Simulation summary

According to HSE06 ΔSCF on r2SCAN geometries, the Be_Ga–Ga_As pair in gallium arsenide (charge -1, atom: As with 1 Be at 2.21 Å and 3 Ga at 2.46 to 2.47 Å, 2.2 Å from the defect) (remark: such values missed their lab check; one k-point can split like atoms by about 0.3 eV) has a change in arsenic 3d binding energy from its perfect-crystal value of -0.28 eV.

According to HSE06 ΔSCF on r2SCAN geometries, an Au_Ga center in CuAu-type In0.5Ga0.5As (In and Ga in alternate (001) planes (the real alloy is mostly random), charge 0, atom: As with 1 Ga at 2.43 Å, 1 Au at 2.52 Å and 2 In at 2.64 Å, 2.5 Å from the defect) (remark: such values missed their lab check; one k-point can split like atoms by about 0.3 eV; less sure, as charge may have moved towards the hole) has a change in arsenic 3d binding energy from its perfect-crystal value of -0.07 eV.

According to PBEsol ΔSCF on HSE06 geometries, an As atom (bonded to 3 As at 2.47 to 2.49 Å; 0.1 Å from the defect's centre; 8.4 Å into the In0.5Ga0.5As from the interface) at a Ga vacancy (charge +1; 8.4 Å into the In0.5Ga0.5As from the interface) in a stack of Al2O3/As-terminated In0.5Ga0.5As(001) (remark: atoms' shifts narrowly missed their lab check; one small model of the interface; the alloy is an ordered stand-in; atoms move off their sites) has an As 3d CLS vs. the mean BE in the defect-free In0.5Ga0.5As interior of 1.18 eV, an initial-state term of the As 3d XPS chemical shift, measured from the mean peak position within the In0.5Ga0.5As layer of the defect-free model of 1.22 eV and an As 3d final-state shift vs. the average peak position in the interior of the pristine In0.5Ga0.5As of -0.04 eV.